Calculated properties

With ωB97M-V, we obtain for the gas-phase reaction HfCl3(OiPr) → HfHCl3 + Me2CO (remark: not checked against measurements; the saddle lies below the separated products) an enthalpy of activation, ΔH‡, at T = 298 K for one step of 183.9 kJ mol⁻¹, a single-step Gibbs free energy barrier at 298 K and 1 bar of 189 kJ mol⁻¹, a single-step Gibbs free energy barrier at 500 K and 1 bar of 192 kJ mol⁻¹, a single-step Gibbs free energy barrier at 700 K and 1 bar of 195 kJ mol⁻¹ and a ΔS‡ (298 K, 1 bar), one step of -18 J/(mol K).
Calculations on the gas-phase reaction Si(iBu)4 → Si(iBu)3 + iBu with ωB97M-V//PBE0-D3(BJ) yield a reaction enthalpy for bond cleavage at 298 K of 379.5 kJ mol⁻¹, a reaction Gibbs free energy at 298 K and 1 bar of 310 kJ mol⁻¹, a reaction Gibbs free energy at 500 K and 1 bar of 262 kJ mol⁻¹ and a reaction Gibbs free energy at 700 K and 1 bar of 214 kJ mol⁻¹.